DFT results

compound & system & method & remark & energy relative to the bulk β (C2/m) phase and free H2O at 0 K [meV per cation] \\
\hline
unsupported slab model of β-Ga2O3(-201) built from 6 cation layers of the C2/m crystal & planes indexed in a 12.2 × 3.0 × 5.8 Å lattice, (2×1) surface mesh, loading of 1 H2O/45 Å² on each face & r2SCAN on r2SCAN+rVV10 geometries & not checked against measurements & 122.1 \\